DFT results

When a top Al atom (originally bonded to 6 F) carrying 3 H (the surface has 3 F fewer) on α-AlF3(01-12) at its sixfold-coordinated site (lateral cell area of 1.92 nm²) is calculated with r2SCAN+rVV10, the Al Bader charge is 2.50 e, the total Bader charge of the ligands is -2.27 e, the Δz(Al), outward positive is 0.05 Å, the minimum Al-surface bond length is 1.85 Å and the number of bonds still linking the Al atom to the surface is 3. We ran r2SCAN on aluminum substituting for lanthanum (AlLa) in A-La2O3 and found that its Bader charge of the Al atom in charge state +2 is 2.56 e, its Bader charge of the Al atom in charge state 0 is 2.56 e and its Bader charge of the Al atom in charge state -1 is 2.55 e. We ran r2SCAN+rVV10 on a top Al atom (originally bonded to 3 F and 3 O) carrying 1 dmae (the surface has 1 F fewer; dmae = 2-dimethylaminoethoxide) on fluorinated α-Al2O3(0001), with 10.2 F per nm² (in a rebuilt form of the surface, 1.37 nm² cell) (remark: the surface has many rebuilt forms, and lower ones may exist) and found that its Al Bader charge is 2.61 e, its total Bader charge of the ligands is -0.78 e, its Δz(Al), outward positive is 0.01 Å, its minimum Al-surface bond length is 1.75 Å and its number of bonds still linking the Al atom to the surface is 5.